Simulation summary

tetragonal Pt5ZnP (space group P4/mmm, No. 123), substitutional sulfur impurity at the phosphorus site (SP), sublattice concentration 1/4 by PBE → lattice constant a 3.930 Å, lattice constant c 6.972 Å, mean distance from the doped site to its 8 nearest neighbours 2.471 Å, change in volume per atom 0.304 %